crystal	symmetry	functional	remark	E$_{form}$ [eV/atom]	measured
BiVO$_{2}$(SeO$_{3}$)$_{2}$	P2$_{1}$/c, #14	PBE+U	it relaxed far from the starting structure	-1.58	-
ErSi	Cmcm	revPBE+D3	-	-0.93	-
intermetallic Pd$_{2}$ZrGa	Fm-3m, #225	SCAN	-	-0.79	-
half-Heusler HfCoSb	-	OFR2	-	-0.75	-
orthorhombic divanadium carbide	-	revPBE	-	-0.47	V2C (phase not stated): formation enthalpy = -147.4 kJ/mol
Li$_{3}$NiCoMnO$_{6}$	C2, #5	rev-vdW-DF2	-	-1.74	-
fergusonite LaNbO4	C2/c	revPBE	-	-3.01	-
cementite (iron carbide)	Pnma, #62	BEEF-vdW, with its ensemble's spread	-	0.10	formation enthalpy = 5 kcal/mol (298 K)
cubic Laves phase PrPt$_{2}$	-	revPBE+D3	-	-0.96	-
AlB2-type vanadium diboride	P6/mmm, #191	r2SCAN	-	-0.78	formation enthalpy = -203.76 kJ/mol (298 K)
osmium digermanide	C2/m, #12	AM05	-	-0.13	-
PrFe$_{4}$P$_{12}$ (praseodymium iron phosphide)	Im-3, #204	revTPSS	-	-0.63	-